Calculated properties

Within HSE06 with spin–orbit coupling, valence-band holes in InBa2AsS5 [Cmc21, No. 36] is found to have a Seebeck coefficient at 900 K (doping 1e+18 per cm³) of 690 μV/K, a Seebeck coefficient at 900 K (doping 1e+19 per cm³) of 492 μV/K, a Seebeck coefficient at 900 K (doping 1e+20 per cm³) of 293 μV/K and a Seebeck coefficient at 900 K (doping 1e+21 per cm³) of 101 μV/K.
Holes in GaAlN2 [P3m1] was studied in r²SCAN with spin–orbit coupling, where its Seebeck coefficient at 900 K (doping 1e+18 per cm³) equals 787 μV/K, its Seebeck coefficient at 900 K (doping 1e+19 per cm³) equals 589 μV/K, its Seebeck coefficient at 900 K (doping 1e+20 per cm³) equals 392 μV/K and its Seebeck coefficient at 900 K (doping 1e+21 per cm³) equals 204 μV/K.
Within r²SCAN with spin–orbit coupling, CB electrons in Ca2SeS [R-3m, No. 166] is found to have a Seebeck coefficient at 900 K (doping 1e+18 per cm³) of -644 μV/K, a Seebeck coefficient at 900 K (doping 1e+19 per cm³) of -446 μV/K, a Seebeck coefficient at 900 K (doping 1e+20 per cm³) of -252 μV/K and a Seebeck coefficient at 900 K (doping 1e+21 per cm³) of -94 μV/K.
Electrons in HfRuIrAl [F-43m] was studied in HSE06 with spin–orbit coupling, where its Seebeck coefficient at 900 K (doping 1e+18 per cm³) equals -5 μV/K, its Seebeck coefficient at 900 K (doping 1e+19 per cm³) equals -256 μV/K, its Seebeck coefficient at 900 K (doping 1e+20 per cm³) equals -326 μV/K and its Seebeck coefficient at 900 K (doping 1e+21 per cm³) equals -143 μV/K.
CB electrons in CuLaOTe [P4/nmm, No. 129] was studied in r²SCAN with spin–orbit coupling, where its Seebeck coefficient at 900 K (doping 1e+18 per cm³) equals -602 μV/K, its Seebeck coefficient at 900 K (doping 1e+19 per cm³) equals -406 μV/K, its Seebeck coefficient at 900 K (doping 1e+20 per cm³) equals -227 μV/K and its Seebeck coefficient at 900 K (doping 1e+21 per cm³) equals -133 μV/K.
Valence-band holes in PdPrKO3 [C2/m, No. 12] was studied in hybrid DFT (HSE06), where its Seebeck coefficient at 900 K (doping 1e+18 per cm³) equals 823 μV/K, its Seebeck coefficient at 900 K (doping 1e+19 per cm³) equals 625 μV/K, its Seebeck coefficient at 900 K (doping 1e+20 per cm³) equals 426 μV/K and its Seebeck coefficient at 900 K (doping 1e+21 per cm³) equals 227 μV/K.
Within HSE06 with spin–orbit coupling, electrons in Cu3PSe4 [Pmn21] is found to have a Seebeck coefficient at 900 K (doping 1e+18 per cm³) of -626 μV/K, a Seebeck coefficient at 900 K (doping 1e+19 per cm³) of -451 μV/K, a Seebeck coefficient at 900 K (doping 1e+20 per cm³) of -265 μV/K and a Seebeck coefficient at 900 K (doping 1e+21 per cm³) of -115 μV/K.
Within HSE06 with spin–orbit coupling, electrons in Na3SbS4 [I-43m] is found to have a Seebeck coefficient at 900 K (doping 1e+18 per cm³) of -686 μV/K, a Seebeck coefficient at 900 K (doping 1e+19 per cm³) of -488 μV/K, a Seebeck coefficient at 900 K (doping 1e+20 per cm³) of -296 μV/K and a Seebeck coefficient at 900 K (doping 1e+21 per cm³) of -129 μV/K.
Valence-band holes in ZnCN2 [I-42d, No. 122] was studied in HSE06 with spin–orbit coupling, where its Seebeck coefficient at 900 K (doping 1e+18 per cm³) equals 820 μV/K, its Seebeck coefficient at 900 K (doping 1e+19 per cm³) equals 621 μV/K, its Seebeck coefficient at 900 K (doping 1e+20 per cm³) equals 423 μV/K and its Seebeck coefficient at 900 K (doping 1e+21 per cm³) equals 226 μV/K.
Within r²SCAN with spin–orbit coupling, CB electrons in SnTiO4 [Cmmm, No. 65] is found to have a Seebeck coefficient at 900 K (doping 1e+18 per cm³) of -616 μV/K, a Seebeck coefficient at 900 K (doping 1e+19 per cm³) of -418 μV/K, a Seebeck coefficient at 900 K (doping 1e+20 per cm³) of -230 μV/K and a Seebeck coefficient at 900 K (doping 1e+21 per cm³) of -96 μV/K.
Within r²SCAN with spin–orbit coupling, CB electrons in CdAg2SiTe2Se2 [Fmm2, No. 42] (remark: The undoped crystal's own electrons and holes change the coefficient by 10 μV/K or more up to 10¹⁸ per cm³ at 600 K and up to 10¹⁸ at 900 K, and the second set's often at heavier doping and lower temperature too. Those values hang on the gap, and on giving electrons and holes the same relaxation time. r2SCAN usually makes a gap too narrow. HSE06 gives these bands a gap of 0.91 eV) is found to have a Seebeck coefficient at 900 K (doping 1e+18 per cm³) of -194 μV/K, a Seebeck coefficient at 900 K (doping 1e+19 per cm³) of -201 μV/K and a Seebeck coefficient at 900 K (doping 1e+20 per cm³) of -114 μV/K.
Within HSE06 with spin–orbit coupling, holes in TiNbSbO6 [P-1] is found to have a Seebeck coefficient at 900 K (doping 1e+18 per cm³) of 705 μV/K, a Seebeck coefficient at 900 K (doping 1e+19 per cm³) of 506 μV/K, a Seebeck coefficient at 900 K (doping 1e+20 per cm³) of 310 μV/K and a Seebeck coefficient at 900 K (doping 1e+21 per cm³) of 125 μV/K.